Computed values

## trigonal Sn₂PtSe₆ (P-31m), sheet, 2-layer
HSE06 results
VBM depth below vacuum: 6.46 eV

## Ag2GeO3 (Cmc21)
HSE06 results
remark: doubtful: it relaxed to a cell whose proportions differ from the given one's by over 8%
calculated Eg: 1.47 eV
lab value: Ag2GeO3 (phase not stated): band gap 1.8 eV

## monoclinic TaNb₇As₂P₆ (Cm), neutral Nb-site vacancy (V_Nb) (site 2 of 7), 32 atoms per supercell
HSE06 results
density of electronic states g(E) within roughly 0.4 eV on either side of the Fermi level: 0.315 states/eV per atom

## monoclinic AgMnO₂ (C2/m), neutral Mn-site vacancy (V_Mn), 36-atom cell, μi = μi(pure element)
r2SCAN+rVV10 results
remark: not the ground state
E_form: 4.06 eV

## MnFeCo2 (P4/mmm), Zn substituting for Fe, 1 in 8
r2SCAN results
density of electronic states g(E) within roughly 0.4 eV on either side of the Fermi level: 0.578 states/eV per atom
spin polarization near the Fermi level: 1.79 %
total magnetization of the cell: 69.27 μB
largest on-site spin moment: 3.179 μB

## tetragonal CdZnO₂ (P-4m2), neutral Cd-on-Zn antisite defect (Cd_Zn), 32 atoms per supercell
r2SCAN results
mean outward relaxation of the nearest neighbours around the defect: 0.187 Å
maximum atomic displacement in the host lattice: 0.195 Å

## tetragonal HfFe₂B₂ (I4/mmm), neutral O interstitial (Oᵢ), 40 atoms per supercell
r2SCAN results
maximum atomic displacement in the host lattice: 0.238 Å

## NbCu2 (I4/mmm)
PBEsol results
ΔHf: 0.06 eV/atom

## MgNbPd6 (P4/mmm), Mo substituting for Nb, 1 in 4
SevenNet-0 (machine-learned potential) results
substitution energy E_sub: 1.25 eV

## tetragonal SnAs (I4mm), neutral As-on-Sn antisite defect (As_Sn), supercell of 32 atoms, under tin-rich conditions
MACE-MPA-0 (machine-learned potential) results
E_form: 0.55 eV

## monoclinic ScTeSe₄ (C2/m), sheet, 1L nanosheet
SevenNet-l3i5 (machine-learned potential) results
remark: doubtful: it includes the strain energy of another functional's geometry
ΔHf: -0.65 eV/atom

## monoclinic Ca₂In₄O₇N (Cm), close dopant pair
HSE06 results
remark: doubtful
calculated largest spacing between adjacent energy levels near the Fermi level: 1.481 eV

## hexagonal Hf₆RhSn₂ (P-62m), neutral Sn-on-Hf antisite defect (Sn_Hf) (13-fold site), 27 atoms per supercell
r2SCAN results
density of electronic states g(E) within roughly 0.4 eV on either side of the Fermi level: 0.694 states/eV per atom

## orthorhombic Ni₈Sn₂Sb (Immm)
PET-OMat-S (machine-learned potential) results
lowest optical phonon frequency at Γ (imaginary shown as negative): 97.45 1/cm

## BaRh3Ge2 (P6/mmm), As substituting for Ge, 1 in 12
MACE-MPA-0 (machine-learned potential) results
substitution energy E_sub: 0.18 eV

## CaIrCoSi2 (I-4m2), neutral Ca-on-Ir antisite, 25-atom cell, from the pure elements
LDA results
remark: doubtful: it includes the strain energy of another functional's geometry
E_form: 3.92 eV

## tetragonal Ni₃ZnAl₂ (P4/mmm)
r2SCAN+SOC results
density of electronic states g(E) within roughly 0.4 eV on either side of the Fermi level: 0.491 states/eV per atom

## rhombohedral ScBi₂InO₆ (R3)
r2SCAN results
lattice constant a: 5.805 Å
c lattice constant: 14.53 Å

## orthorhombic Mg₃Ga (Pmmn), Al incorporated on the Ga sublattice (Al_Ga), 1-in-8 replacement
PBEsol results
remark: doubtful
density of electronic states g(E) within roughly 0.4 eV on either side of the Fermi level: 0.413 states/eV per atom

## orthorhombic Ag₂ClBr (Fmm2), (1 0 0)-oriented surface, 11.2 Å thick
mTASK results
electron affinity χ: 2.73 eV

## trigonal SrMn₂F₆ (P-31m)
r2SCAN+rVV10 results
magnetization M: 1.11 μB/atom

## hexagonal V₄AlC₂P (P-6m2)
SevenNet-l3i5 (machine-learned potential) results
remark: without LO-TO splitting
maximum zone-center phonon frequency (no LO-TO splitting): 578 1/cm

## BaCrO4 (I41/amd), (110) surface, 8.3 Å film
HSE06 results
electron affinity χ: 3.83 eV

## tetragonal MoCr₈ (I4/mmm)
PBEsol results
ΔHf: 0.04 eV/atom